Hg5Sn [No. 155] was studied in PBE, where its formation energy per atom equals 0.05 eV atom⁻¹.
NaLiTa2O6 [No. 146] was studied in LDA (remark: doubtful: it includes the strain energy of another functional's geometry), where its formation energy per atom equals -2.96 eV atom⁻¹.